First-principles data

Q: What does LAK with a full core hole on r²SCAN geometries give for an O atom (neighbours Ga at 1.83 Å (which has 4 O), Zn at 1.98 Å (4 O), In at 2.18 Å (3 O); 3.72 Å from the defect) at an O vacancy (charge 0; the missing O was bonded to 3 In; nearest metals In at 1.9 Å, In at 2.0 Å, In at 3.0 Å, Zn at 3.3 Å and In at 3.6 Å) in amorphous InGaZnO4 of low density (4.75 g/cm³) (1 eV broadening, energy scale calibrated to ZnO's measured peak) (remark: such values missed their lab check; a learned potential made the glass)?
A: The onset of the O K-edge absorption (where the cross-section reaches 0.25 Mb) is 531.27 eV, the centroid of the O K-edge absorption (over 528 to 548 eV) is 538.27 eV, the peak energy of the O K-edge absorption (1st of 2 peaks) is 533.8 eV and the peak energy of the O K-edge absorption (2nd of 2 peaks) is 542.6 eV.